Computed values

β-Si3N4 (P6_3/m, #176), Ag atom occupying a Si lattice site, charge +1, spin 2, about Cs symmetry, nucleus: Si with 4 N at 1.71 to 1.74 Å, 4.14 Å from the atom with the most spin, mean of 2 alike | DD-PBE0 on HSE06 geometries (remark: the ground state is unsure) | net spin within the atom's Voronoi cell: 0.003 electrons